[r2SCAN] hexagonal Y6MnBi2 (P-62m), (11-21)-oriented surface: surface energy = 1.02 J/m²
[r2SCAN] C14 Laves phase KAu2 (P63/mmc), (0001)-oriented surface: surface energy = 0.39 J/m²
[r2SCAN] YPtGa (Pnma), (210) surface: surface energy = 1.29 J/m²
[r2SCAN+rVV10] Sr3Ni2Ga9 (Immm), (010) surface, no spin: surface energy = 0.95 J/m²
[r2SCAN] tetragonal CaPd5Ge2 (I4/mmm), (110)-oriented surface: surface energy = 0.88 J/m²
[r2SCAN+rVV10] Zr5N2 (C2/c), (31-1) surface: surface energy = 2.37 J/m²
[r2SCAN+rVV10] tetragonal ordered CdTe0.2S0.8 (I-4m2), (001)-oriented surface: surface energy = 0.58 J/m²
[r2SCAN] CaAcZn2 (Fm-3m), (331) surface: surface energy = 0.85 J/m²
[r2SCAN] orthorhombic Pd2B (Pnnm), (110)-oriented surface: surface energy = 1.46 J/m²
[r2SCAN] orthorhombic SrAu2Al5 (Immm), (100)-oriented surface: surface energy = 1.04 J/m²
[r2SCAN] HfBe5 (P6/mmm), (21-31) surface: surface energy = 2.85 J/m²
[r2SCAN] orthorhombic SrPd2In5 (Immm), (100)-oriented surface: surface energy = 0.80 J/m²
[r2SCAN] tetragonal V5SiC2 (I4/mcm), (111)-oriented surface: surface energy = 3.17 J/m²
[r2SCAN+rVV10] tetragonal diplatinum silicide, (101)-oriented surface: surface energy = 1.73 J/m²
[r2SCAN] tetragonal BaCu2GeS4 (I-42m), (001)-oriented surface: surface energy = 0.32 J/m²
[r2SCAN] tetragonal MnPt2 (I41/amd), (114)-oriented surface: surface energy = 1.93 J/m²
[r2SCAN] cubic CuAuSn (F-43m), (110)-oriented surface: surface energy = 0.88 J/m²
[r2SCAN] RbScO2 (P63/mmc), (10-10) surface: surface energy = 0.70 J/m²
[r2SCAN] tetragonal TiCu3 (P4/nmm), (111)-oriented surface: surface energy = 1.92 J/m²
[r2SCAN+rVV10] tetragonal Hf3Si (P42/n), (121)-oriented surface: surface energy = 2.45 J/m²
[r2SCAN] V3B4 (Immm), (110) surface: surface energy = 3.23 J/m²
[r2SCAN] orthorhombic Sr2CaAlO4F (Fmmm), (111)-oriented surface: surface energy = 0.94 J/m²
[PBEsol] orthorhombic YNiAl2 (Cmcm), (010)-oriented surface, nonmagnetic calculation: surface energy = 1.48 J/m²
[r2SCAN] HgZn4TeSe4 (Imm2), (010) surface: surface energy = 0.26 J/m²
[r2SCAN] orthorhombic Pt31MoS32 (Imm2), (101)-oriented surface: surface energy = 1.08 J/m²
[r2SCAN+rVV10] orthorhombic Rb2SrBr4 (Pbam), (011)-oriented surface: surface energy = 0.32 J/m²
[r2SCAN] Ga16Al16As31N (Fmm2), (112) surface: surface energy = 0.77 J/m²
[r2SCAN] hexagonal BaAu2 (P6/mmm), (10-11)-oriented surface: surface energy = 0.52 J/m²
[r2SCAN] rhombohedral Sc2AgZn16 (R3m), (11-20)-oriented surface: surface energy = 1.20 J/m²
[r2SCAN] orthorhombic CdZn2S3 (Cmc21), (310)-oriented surface: surface energy = 0.47 J/m²
[r2SCAN] tetragonal Nb3Ge (niobium-germanium) (P42/n), (110)-oriented surface: surface energy = 1.89 J/m²
[RPBE] InSn2Bi (Pmmn), (101) surface: surface energy = 0.23 J/m²